triply charged cation [Ir(NH3)4(H2O)2]³⁺ in water, octahedral, singlet; B3LYP-D4/C-PCM with 12 explicit outer waters; ⟨r(Ir–NH₃)⟩: 2.083 Å; Ir–water bond distance (avg.): 2.119 Å; number of hydrogen bonds donated to outer-sphere water molecules: 11; count of accepted hydrogen bonds from outer-sphere water: 0.00
triply charged cation [Ir(NH3)2(H2O)4]³⁺ in water, octahedral, singlet; B3LYP-D4/C-PCM with 12 explicit outer waters; ⟨r(Ir–NH₃)⟩: 2.061 Å; Ir–water bond distance (avg.): 2.091 Å; number of hydrogen bonds donated to outer-sphere water molecules: 10; count of accepted hydrogen bonds from outer-sphere water: 3